bixbyite O$_3$Sc$_2$, N-F pair (N$_\text{O}$–F$_\text{O}$)
functional: PBE0
transition level above valence band (+3/+2): 2.01 eV
transition level above valence band (+2/+1): 2.05 eV
transition level above valence band (+1/0): 2.34 eV
transition level above valence band (0/-1): 5.96 eV
transition level above valence band (-1/-2): 6.03 eV

AlCaPt (space group Pnma, No. 62), dilute solid solution of copper
functional: r²SCAN
remark: it replaces Pt; with a chemical potential of -2.37 eV for the replaced atom
heat of solution from its element: -0.08 eV